Computed values

Crystal & Symmetry & Theory & Calculated band gap [eV] & observed \\
\hline
monoclinic TaSb3O8 & Pc & HSE & 3.49 & - \\
tetragonal ordered MgSe0.2S0.8 & I4/mmm & DD-RSH-CAM with spin-orbit coupling & 4.05 & - \\
monoclinic GaInO3 & C2/m & HSE & 3.44 & band gap 3.3 eV (β-Ga2O3 type, approximate) \\
CsLaCdTe3 & Cmcm & HSE06+D3 & 2.25 & - \\
monoclinic ScSb24As7S48 & Cm & r2SCAN+D4 & 1.50 & - \\
Hg27S26Br & F-43m & HSEsol & 0.00 & - \\
MgVO3 & P-1 & r2SCAN+U & 1.38 & - \\
scheelite-type LuAsO4 & - & HSE & 5.87 & - \\
α-NaFeO2-type SrHfN2 & R-3m & r2SCANh & 1.20 & - \\
tetragonal CdPt5P & P4/mmm & r²SCAN & 0.00 & - \\
orthorhombic IrBa2O5 & Pnma & HSE & 2.01 & - \\
Cu2HgSnSe3S & Cm & r2SCAN+rVV10 & 0.00 & - \\
triclinic Zn15CaSi8O32 & P1 & r2SCANh & 4.42 & - \\
triclinic La36W5O72S & P-1 & HSE & 4.15 & - \\
monoclinic BiKO2 & C2/c & HSE & 2.62 & - \\
beta-SrNH & - & DD-r2SCANH with spin-orbit coupling & 4.04 & - \\